Computed values

Calculations on the reaction [C6H5O3P]H* + HfCl4 → [C6H5O3P]HfCl3* + HCl at a full inhibitor layer of phenylphosphonic acid (bound by PhPO3H2 + OH* → PC6H6O3* + H2O; 3.4 per nm²), less one molecule per cell, on amorphous SiO2 with 4.1 OH per nm² (1.45 nm² cell, gas at 10 Pa) with transition-state theory on ωB97M-V//r2SCAN+rVV10 (remark: not checked against measurements; from a constrained structure, not a true saddle; one patch of a glass that a learned potential made; the constraint may raise the top; the products lie above the transition state; the slab has a lower form; with estimated vibrations) yield an Arrhenius activation energy at 250 °C, relative to the adsorbed state of 0.29 eV, a base-10 logarithm of the unimolecular rate constant from the adsorbed state in s⁻¹ at 250 °C of 10.4 and a log10 of the reactive sticking probability at 250 °C of 0.0.
With transition-state theory on rev-vdW-DF2//r2SCAN+rVV10, we obtain for the reaction SiCl4 → SiCl3* + Cl* (opening one of the surface's Si-Ge bonds) on Si₀.₅Ge₀.₅(100)(2×1) at 1 ML Cl coverage (one Cl on each dimer atom) (lateral cell area 1.22 nm², under 10 Pa of gas) (remark: this method missed its lab check on sticking probabilities; one random arrangement of the alloy) an Arrhenius activation energy at 250 °C, relative to the adsorbed state of 2.81 eV, a base-10 logarithm of the unimolecular rate constant from the adsorbed state in s⁻¹ at 250 °C of -14.9, a decadic logarithm of the reverse reaction rate constant, k in s⁻¹, at 250 °C of 1.1 and a log10 of the one-way (forward) rate per site in s⁻¹ at 250 °C, with no reverse reaction of -24.9.
With transition-state theory on optB88-vdW//r2SCAN+rVV10, we obtain for the reaction [C4H11O3Si]H* + HfCp(NMe2)3 → [C4H11O3Si]Hf(C5H5)(NMe2)2* + HNMe2 (HfCp(NMe2)3 = (cyclopentadienyl)tris(dimethylamido)hafnium) at a full inhibitor layer of butyltrihydroxysilane (bound by Si(nBu)(OH)3 → SiC4H11O3* + ½ H2; 5.1 per nm²) on clean Ru(0001) surface (lateral cell area 1.57 nm², under 10 Pa of gas) (remark: not checked against measurements; from a constrained structure, not a true saddle; with estimated vibrations) an Arrhenius activation energy at 250 °C, relative to the adsorbed state of 4.03 eV, a base-10 logarithm of the unimolecular rate constant from the adsorbed state in s⁻¹ at 250 °C of -30.4 and a log10 of the reactive sticking probability at 250 °C of -41.5.
Calculations on the reaction Hf(NMe2)4 → HfC8H24N4(H)* (in which the surface's O-H bond parts, with what it took from the surface in brackets; Hf(NMe2)4 = tetrakis(dimethylamido)hafnium) at a full inhibitor layer of pinacolborane (bound by HBpin + H* → BC6H12O2* + H2; 3.3 per nm²) on amorphous HfO2 with 6.7 OH per nm² (1.19 nm² cell, gas at 10 Pa) with transition-state theory on r2SCAN+rVV10 (remark: not checked against measurements; a higher saddle may lie on the way; one patch of a glass that a learned potential made; with estimated vibrations) yield an Arrhenius activation energy at 250 °C, relative to the adsorbed state of 3.01 eV, a log10 of the prefactor of the reaction from the adsorbed state in s⁻¹ at 250 °C of 9.9, a base-10 logarithm of the unimolecular rate constant from the adsorbed state in s⁻¹ at 250 °C of -19.1, a decadic logarithm of the reverse reaction rate constant, k in s⁻¹, at 250 °C of 6.1 and a log10 of the one-way (forward) rate per site in s⁻¹ at 250 °C, with no reverse reaction of -28.7.
Calculations on the reaction MoCl5 → MoCl4* + Cl* at a full inhibitor layer of benzenethiol (bound by PhSH → C6H5S* + ½ H2; 2.8 per nm²) on clean (100)-oriented TiN surface (lateral cell area 1.78 nm², under 10 Pa of gas) with transition-state theory on r2SCAN+rVV10 (remark: not checked against measurements; a lower path may exist; from a constrained structure, not a true saddle; the inhibitors move aside, over an unknown barrier; the rate leaves out the wait in a deeper state, so may be far too fast; the top may be a constrained point on the way into the layer; with estimated vibrations) yield an Arrhenius activation energy at 400 °C, relative to the adsorbed state of 2.42 eV, a log10 of the prefactor of the reaction from the adsorbed state in s⁻¹ at 400 °C of 14.6, a base-10 logarithm of the unimolecular rate constant from the adsorbed state in s⁻¹ at 400 °C of -3.6, a decadic logarithm of the reverse reaction rate constant, k in s⁻¹, at 400 °C of -5.0 and a log10 of the reactive sticking probability at 400 °C of -0.3.
With transition-state theory on optB88-vdW//r2SCAN+rVV10, we obtain for the reaction RuO4 → RuO3(Cl)* + O* (insertion of its Ru=O into the surface's bond to Cl, with what it took from the surface in brackets, in which further bonds part too) on Cu(100) with 0.5 ML Cl in fourfold hollows, c(2×2) (lateral cell area 1.01 nm², under 10 Pa of gas) (remark: r2SCAN+rVV10 missed its lab check on sticking probabilities; a higher saddle may lie on the way; the saddle may be that of another motion) an Arrhenius activation energy at 250 °C, relative to the adsorbed state of 1.25 eV, a base-10 logarithm of the unimolecular rate constant from the adsorbed state in s⁻¹ at 250 °C of -1.7 and a log10 of the one-way (forward) rate per site in s⁻¹ at 250 °C, with no reverse reaction of -9.8.
With transition-state theory on HSE06-D3(BJ)//r2SCAN+rVV10, we obtain for the reaction Cl* + Hf(NMe2)4 → NMe2* + HfCl(NMe2)3 (Hf(NMe2)4 = tetrakis(dimethylamido)hafnium) on β-Si₃N₄(0001) covered with Cl (6.0 nm⁻²) and NH (6.0 nm⁻²) (lateral cell area 1.50 nm², under 10 Pa of gas) (remark: r2SCAN+rVV10 missed its lab check on sticking probabilities) an Arrhenius activation energy at 250 °C, relative to the adsorbed state of 2.14 eV, a base-10 logarithm of the unimolecular rate constant from the adsorbed state in s⁻¹ at 250 °C of -11.9, a decadic logarithm of the reverse reaction rate constant, k in s⁻¹, at 250 °C of -18.6 and a log10 of the reactive sticking probability at 250 °C of -25.5.
Calculations on the reaction HfI4 → HfI3* + I* at a full inhibitor layer of ethanol (bound by EtOH → C2H5O* + ½ H2; 6.7 per nm²), less one molecule per cell, on clean W(110) surface (lateral cell area 1.48 nm², under 10 Pa of gas) with transition-state theory on r2SCAN+rVV10 (remark: not checked against measurements; from a constrained structure, not a true saddle; the inhibitors move aside, over an unknown barrier; the reference layer relaxed to a lower form; the top may be a constrained point on the way into the layer; with estimated vibrations) yield an Arrhenius activation energy at 250 °C, relative to the adsorbed state of 0.04 eV, a log10 of the prefactor of the reaction from the adsorbed state in s⁻¹ at 250 °C of 12.1, a base-10 logarithm of the unimolecular rate constant from the adsorbed state in s⁻¹ at 250 °C of 11.7, a decadic logarithm of the reverse reaction rate constant, k in s⁻¹, at 250 °C of 9.8 and a log10 of the one-way (forward) rate per site in s⁻¹ at 250 °C, with no reverse reaction of 2.2.
Calculations on the reaction Mo(PhEt)(PhEt·H)* + H2 → MoH(PhEt)* + PhEt·H2 on amorphous Al2O3 with 7.2 OH per nm², carrying the product of O-H* + Mo(PhEt)2 → O-Mo(PhEt)(PhEt·H)* (2.22 nm² cell, gas at 10 Pa) with transition-state theory on rev-vdW-DF2//r2SCAN+rVV10 (remark: not checked against measurements; a lower path may exist; a spin crossing wasn't calculated; a structure isn't fully relaxed; an unconfirmed saddle; its electronic state is in doubt; one patch of a glass that a learned potential made; the saddle may be that of another motion; the slab has a lower form; with estimated vibrations) yield an Arrhenius activation energy at 250 °C, relative to the adsorbed state of 1.44 eV, a base-10 logarithm of the unimolecular rate constant from the adsorbed state in s⁻¹ at 250 °C of -2.0, a decadic logarithm of the reverse reaction rate constant, k in s⁻¹, at 250 °C of 8.6 and a log10 of the reactive sticking probability at 250 °C of -14.9.